[HSE06 ΔSCF on r2SCAN geometries] α-quartz SiO2 [P3221], As on Si's site next to Hf on Si's site, charge +1, atom: O with 1 As at 1.67 Å and 1 Hf at 1.99 Å, 1.7 Å from the defect (remark: such values missed their lab check): change in oxygen 1s binding energy from its perfect-crystal value = 1.36 eV
[r2SCAN-D4//PBE0-D3(BJ)] the gas-phase reaction ZrCl3(OMe) → ZrHCl3 + HCHO (remark: not checked against measurements): enthalpy of reaction at 298 K = 300.6 kJ/mol
[harmonic transition-state theory on rev-vdW-DF2] the reaction Ru(PF2)2(PF3)2* → Ru(PF2)(PF3)2* + PF2* on Ru(0001) (remark: this method missed its lab check on barriers): log10(k_f/s⁻¹) at 200 °C = 9.5, log10(k_f/s⁻¹) at 300 °C = 10.1, log10(k_f/s⁻¹) at 400 °C = 10.5, 300 °C reverse rate constant per site at unit coverages, log10(k/s⁻¹) = 10.6
[HISS] near-interface regular oxygen atom, a-SiO2 on a-InGaZnO4, model no. 2, 1.8 Å into the amorphous SiO2 from interface 2, total charge +1, reaction: O-H → H on another O, sought towards the channel's middle (remark: one path at one site in one model; not checked against measurements): forward reaction barrier = 0.86 eV, activation energy of the reverse reaction = 0.02 eV, reaction energy, ΔE = 0.83 eV
[harmonic transition-state theory on rev-vdW-DF2] CH3N(CH3)CH2CN(CH3)CH3* dissociation into CH3N(CH3)CCH2* and N(CH3)2* on the Al/Ni-terminated NiAl(110) surface (remark: this method missed its lab check on barriers): log10(k_f/s⁻¹) at 200 °C = 8.1, log10(k_f/s⁻¹) at 300 °C = 9.2, log10(k_f/s⁻¹) at 400 °C = 10.0, 300 °C reverse rate constant per site at unit coverages, log10(k/s⁻¹) = 6.9
[r2SCAN+rVV10] bare Si(100), with buckled dimers (p(2×2)), surface Si atom (bonded to 3 Si, and to In of the adsorbate; 0.3 Å below the adsorbate-free surface's top heavy atom; one of 2 alike) beside reacted InMe3 (split into CH3In (on Si) and 2 × CH3 (on Si)), coverage 0.85 per nm² (remark: other products may be lower): minimum Si–Si bond length = 2.37 Å, Si-Si bond length (max) = 2.41 Å, silicon–indium bond distance to the adsorbate = 2.65 Å
[detailed balance with unit sticking on optB88-vdW//rev-vdW-DF2] cyclo[C(CH2)CHCHCHCH] adsorbed on Pt(111) (remark: the same calculation in rev-vdW-DF2 missed its lab check on binding energies): log10 k_des (s⁻¹) at 200 °C = -14.2, log10 k_des (s⁻¹) at 300 °C = -8.4, log10 k_des (s⁻¹) at 400 °C = -4.4
[ωB97M-V/SMD//B3LYP-D4] aqueous-phase HF2⁻ attack cleaving the Si–O linkage of a SiF3-OB(OH)2 cluster representing borosilicate glass, plus 3 explicit H2O, etchant conc. 1 M, proceeding associatively (remark: this method missed its lab check): maximum Gibbs energy rise from the reactants or any minimum to a later transition state at 25 °C = 19.4 kJ/mol, log₁₀(k_TST/s⁻¹) per bond (25 °C, [etchant] = 1 M) = 9.4
[PBEsol at r2SCAN's lattice] bixbyite indium sesquioxide, complex of interstitial O and a Mo substitutional on In, charge state +3, C1 symmetry (remark: the defect has a further local mode, which wasn't calculated): length of the defect's O-O bond = 1.440 Å
[transition-state theory on r2SCAN+rVV10] amorphous Si3N4 with 4.3×10¹⁴ cm⁻² NH2 and 4.3×10¹⁴ cm⁻² NH, reaction N-H* + MoCl5 → N-MoCl4* + HCl at a full inhibitor layer of octylphosphonic acid (bound by OctPO3H2 + NH2* → PC8H18O3* + NH3; 4.3 per nm²), less one molecule per cell,, in-plane cell area 1.16 nm², pressure of the gas 10 Pa (remark: not checked against measurements; a higher saddle may lie on the way; from a constrained structure, not a true saddle; its edge-sharing tetrahedra may be unusually reactive; one patch of a glass that a learned potential made; the reference layer relaxed to a lower form; the slab has a lower form; with estimated vibrations): log₁₀ of the net reaction rate per surface site (s⁻¹) at 250 °C, side reactions ignored = -30.7, log₁₀ of the net reaction rate per surface site (s⁻¹) at 400 °C, side reactions ignored = -24.4, log₁₀ of the net reaction rate per surface site (s⁻¹) at 550 °C, side reactions ignored = -20.3
[RPBE] (011) twin boundary of C54-type TiSi2, a < b < c (remark: not checked against measurements): separation work = 3.20 J/m2
[r2SCAN+rVV10] clean Cu(111), MoOF4 adsorbed, 0.88 nm² of surface per supercell: adsorption-induced dipole moment per cell, positive if its positive end points away from the surface = -0.20 e Å, ΔΦ_ads = 0.43 eV, ZPVE contribution to the adsorption energy = -0.02 eV, molar entropy of adsorption (harmonic) at 250 °C and 1 bar = -158 J/(mol K)